Within optB88-vdW//rev-vdW-DF2, the reaction cyclo[CH(CH2CH3)CH2CH2CH2CH2]* → cyclo[C(CH2CH3)CH2CH2CH2CH2]* + H* on Rh(100) (remark: the same calculation in rev-vdW-DF2 missed its lab check) is found to have an activation energy from the adsorbed reactant of 0.77 eV and an apparent activation energy relative to the gas-phase reactant of -0.24 eV.

Within rev-vdW-DF2, the reaction HCHO* → HCO* + H* on Ru(0001) precovered with 5.9 C2H5 per nm² (1.02 nm² cell) (remark: this method missed its lab check on clean surfaces' barriers) is found to have an activation energy from the adsorbed reactant of 0.19 eV and a difference in gas-referenced transition-state energy between the covered and clean surfaces (covered − clean) of 0.63 eV.